Calculated properties

Within WC, In3Al2P3As2 (Imm2, #44) ((001) biaxial strain, ε = -2%) is found to have a strain energy per atom of 6.043 meV atom⁻¹ and an avg. in-plane stress (+ = tension) of -1.998 GPa. Within PBEsol+D3(BJ), MgCu2GeTe4 (I-42m, #121) ((001) biaxial strain, ε = +1.5%) is found to have a strain energy per atom of 2.103 meV atom⁻¹ and an avg. in-plane stress (+ = tension) of 0.825 GPa.